Computed values

Y4TeSe3 (space group Pm-3m) by r2SCAN+rVV10 → Y 4d orbital occupancy per atom 2.2, Te 5s orbital occupancy per atom 1.5, Te 5s-band center vs. EF (occupied states) -13.41 eV, Te 5p orbital occupancy per atom 4.4, Te 5p-band center vs. EF (occupied states) -5.07 eV, Se 4p orbital occupancy per atom 4.6
Y5Pt2In (space group I4/mcm) by r²SCAN → magnetization M 0.1 μ_B/atom
GaPd₄Sc₃ (space group P4/mmm) by r²SCAN → magnitude of CQ(Ga) 4.70 MHz, highest NQR transition frequency for Ga 2.35 MHz
Cs2HgGeCl6 (space group Fm-3m) by r2SCAN + SOC → magnitude of the valence-band spin splitting 0.00 meV, valence-band spin-splitting constant 0.00 eV Å, SOC-induced conduction-band spin splitting 0.00 meV, spin-splitting coefficient αCB 0.00 eV Å
As₄Cs₂SiZn₃ (space group C222) by r2SCAN+rVV10 → energy separation between the two highest valence bands 0.01 eV
CoHfNiTi (space group F4̄3m) by r²SCAN → real permittivity ε′ at 633 nm 1.9, imaginary relative permittivity (2nk) at 633 nm 14
ZrSe5 (space group Cmcm) by r2SCAN+rVV10 → density of states at the Fermi energy 0.009 per eV per atom
Ni12InSn3 (space group P4/mmm), 119Sn Mössbauer spectrum by r²SCAN → site-averaged isomer shift δIS (CaSnO₃ or SnO₂ reference) 1.41 mm/s
Cl₆MgZn₂ (space group Ibam) by r2SCAN+rVV10 shifted to the HSE06 gap → refractive index in the long-wavelength limit 1.66, high-frequency dielectric constant 2.77, index of refraction at 589 nm 1.69, long-wavelength birefringence 0.023, optical birefringence at 589 nm 0.024, Abbe number 45
HfN₃Ti₂ (space group Immm) by r²SCAN → mean Bader basin volume V_Bader of Hf 10.3 Å³, mean Bader basin volume V_Bader of Ti 8.1 Å³, mean Bader basin volume V_Bader of N 11.7 Å³
Y2MgNi2 (space group Immm) by r²SCAN → product of resistivity and electron mean free path along the least favourable axis 20.2 ×10⁻¹⁶ Ω m²
C₁₀H₈CdN₆S₂ (space group Cmce) by HSE → theoretical VBM–CBM gap 3.1 eV